Computed values

PdTe2 in No. 164, biaxially strained by -3% in the (10-10) plane by r²SCAN+SOC → density of states within about 0.2 eV of the Fermi level 0.468 states/eV per atom, mean Fermi velocity 6.383 10⁵ m/s, mean in-plane stress, positive in tension -2.629 GPa
V5ReFe4 in No. 123 by DFT (PBEsol) → density of states within about 0.2 eV of the Fermi level 1.159 states/eV per atom, spin polarisation near the Fermi level 54.17 %, largest spin moment on one atom 0.949 μB
WAs2 in C2/m by SCAN → density of states within about 0.2 eV of the Fermi level 0.316 states/eV per atom
Sc4PdPt3 in No. 166, at the lattice parameters of Sc4PdNi3 by DFT (PBEsol) → density of states within about 0.2 eV of the Fermi level 0.627 states/eV per atom